First-principles data

orthorhombic H6Si2O [P212121]; r²SCAN+rVV10 shifted to the HSE06 gap; refractive index for 589 nm light polarised parallel to the a-axis 1.59; real part of the refractive index for E ∥ b at 589 nm 1.60; index of refraction along c at a wavelength of 589 nm 1.59
orthorhombic YRuIr [Imma]; DFT-r2SCAN; E_form -0.60 eV/atom